DFT results

HSE06 hybrid DFT gives the magnesium hafnium niobium sulfide Mg<sub>3</sub>Hf<sub>2</sub>Nb<sub>2</sub>S<sub>8</sub> in No. 8 a calculated VBM–CBM gap of 0.7 eV.
DD-RSH-CAM predicts that Mg<sub>2</sub>SiS<sub>4</sub> in No. 121 has a calculated VBM–CBM gap of 5.8 eV.